Calculated properties

ordered RbCd₀.₅Zn₀.₅As (P6̄m2)
functional: HSE06 hybrid DFT
volume per atom: 31.0 A^3/atom

Mo2SSeTe2 (R3m), +1.2% biaxial strain in the (0001) plane
functional: r2SCAN+rVV10
volume per atom: 22.5 A^3/atom

InSnAu₂Sb (P3m1)
functional: SG4
volume per atom: 23.6 A^3/atom

ordered Cd₀.₄Zn₀.₆S₀.₄Se₀.₆ (R3m), ε_biax = +2% in the (112̄0) plane
functional: HSE06 hybrid DFT
volume per atom: 24.6 A^3/atom

InAlPAs (R3m), at 1 GPa
functional: optB86b-vdW
volume per atom: 24.2 A^3/atom

ordered InTe₀.₅S₀.₅ (R3m)
functional: r2SCAN meta-GGA
volume per atom: 26.9 A^3/atom

PbLaAgSeTe2 (Cmcm)
functional: PET-OMat-S (machine-learned potential)
volume per atom: 30.6 A^3/atom

Nb₆C₂N (P312)
functional: DFT-LDA
volume per atom: 13.4 A^3/atom

Zn2HgSTe2 (Imm2)
functional: HSE06 hybrid DFT
volume per atom: 27.8 A^3/atom

Ti2IrAl3 (R-3m)
functional: SevenNet-0 (machine-learned potential)
volume per atom: 15.6 A^3/atom

Ag₂CsF₃ (Immm)
functional: r2SCAN meta-GGA
volume per atom: 19.0 A^3/atom

Al₅GaP₃As₃ (P3m1)
functional: r2SCAN meta-GGA
volume per atom: 21.7 A^3/atom